MoW2O9 (space group P4/mmm)
functional: RPBE
density of electronic states g(E) within roughly 0.4 eV on either side of the Fermi level: 0.121 states/eV per atom

Hf4CrCN4 (space group R3m)
functional: DFT (PBEsol)
crystallographic density Dx: 12.70 g/cc
⟨dNN⟩: 2.201 Å
a-axis lattice constant: 3.172 Å
c-axis lattice parameter: 37.56 Å
average distance from the Cr site to its 6 nearest neighbors: 2.118 Å

L12 Co3Ti (space group Pm-3m)
functional: PW91
remark: doubtful
mean Fermi velocity ⟨vF⟩: 2.372 10⁵ m/s

GaIn3PSb3 (space group Pmm2), (001) in-plane biaxial strain of +0.75%
functional: DFT (PBEsol)
lowest optical phonon frequency at Γ (imaginary shown as negative): 35.40 cm^-1

Al6N5Sb (space group Cm)
functional: MACE-MPA-0 (machine-learned potential)
bulk modulus B: 96 GPa

HgK4P2 (space group R-3m)
functional: DFT (PBE)
formation energy: -0.4 eV per atom

IrRu (space group R-3m)
functional: LAK
volume per atom: 14 Å³/atom

Zn3Ca2Ba2HgO8 (space group P4/mmm)
functional: SevenNet-0 (machine-learned potential)
lowest optical phonon frequency at Γ (imaginary shown as negative): -50.31 cm^-1

gamma′-AlPt3, under uniaxial strain of -1.5% in the [110] direction
functional: revPBE
density of electronic states g(E) within roughly 0.2 eV on either side of the Fermi level: 0.649 states/eV per atom
mean Fermi velocity ⟨vF⟩: 3.906 10⁵ m/s

GaIn3Cu4O8 (space group P-3m1)
functional: PBE+U
theoretical direct band gap: 1.337 eV

GaCe2Sb4As (space group I4mm)
functional: PET-OMat-S (machine-learned potential)
formation energy: -0.6 eV per atom

MoVSe3S (space group P3m1)
functional: r²SCAN+rVV10
total DOS at the Fermi energy: 0.076 states/eV per atom
spin polarisation near the Fermi level: -44.94 %
highest spin magnetic moment among all atomic sites: 1.060 Bohr magnetons

TiTaSi4 (space group F222), P = 2.5 GPa
functional: SCAN
theoretical band gap: 0.0 eV

MoW4V3Zr2 (space group Cmm2)
functional: MACE-MPA-0 (machine-learned potential)
bulk modulus B: 246 GPa

cubic double perovskite BiBaO3
functional: rev-vdW-DF2
remark: doubtful: it includes the strain energy of another functional's geometry
formation energy: -2.0 eV per atom

CsBr (space group Pm-3m), lattice fixed to that of CsI
functional: MS2
remark: doubtful
harmonic mean of the directional hole effective masses: 1.870 mₑ